Simulation summary

DFT (LDA) gives cubic TeW₃ in Pm3̄n, #223 a bulk modulus of 258 GPa. AM05 gives Cu2ZnSnSeTe3 in Cm (+3% biaxial strain in the (001) plane) a calculated band gap of 0.00 eV. DFT-PBEsol gives tetragonal In₅P₄Sb in I4̄m2, #119 (remark: without LO-TO splitting) a top optical phonon of 314 cm-1. r2SCAN+D3(BJ)-ATM predicts that trigonal AgF₆NaTi in P312, #149 has a volume of 14.3 Å³/atom. rev-vdW-DF2 gives InAl3P3Sb in P3m1 a mean electron mass of 0.16 m_e. DFT-r2SCAN gives tetragonal potassium bismuth tungstate in I4̄, #82 (fixed AgBiW₂O₈ cell) a lowest optical phonon at the zone centre (negative if imaginary) of 51.24 cm⁻¹, a mean electronic relative permittivity of 4.488, a long-wavelength refractive index (mean over directions) of 2.118 and a birefringence (extraordinary less ordinary index) of -0.058. DFT-PBEsol predicts that RbKPdBrCl3 in Pm has a volume of 31.1 Å³/atom. DFT-r2SCAN gives tetragonal Ag₂CuSiTe₄ in I4̄2m, #121 an energy of formation of -0.09 eV/atom. LMBJ predicts that tetragonal cadmium tin phosphide in I4̄2d, #122 (fixed CdGeP₂ cell) has a calculated band gap of 1.68 eV. Measurements on unstrained CdSnP2 (I-42d) find a band gap of 1.23 eV (77 K, direct, A transition, photoluminescence). DFT-HSE06 predicts that NiIn2 in Fm-3m has an energy of formation of -0.20 eV/atom. r2SCAN+SOC predicts that tetragonal HfMnSc₂ in P4/mmm, #123 has a density of states within about 0.2 eV of the Fermi level of 1.367 states/eV per atom, a largest spin moment on one atom of 3.176 μB and a largest orbital moment on one atom, in size of 0.038 μB. HSE06+D3 gives monoclinic sodium metaborate in C2/c, #15 (fixed AgBO₂ cell) a calculated smallest direct gap of 5.581 eV.